Calculated properties

Cu₂CdSiSeS₃ (Cm, #8)
functional: r²SCAN
piezoelectric stress coefficient e33 maximized over crystal orientation: 0.33 C/m2
maximum longitudinal piezoelectric strain coefficient: 3.9 pC/N
max. piezo charge constant d (shear mode): 7.8 pC/N
hydrostatic charge coefficient dh (absolute value): 0.6 pC/N
piezoelectric voltage constant g33 maximized over crystal orientation: 44.5 mV m/N
maximum piezoelectric coupling k² for the thickness mode: 0.9 %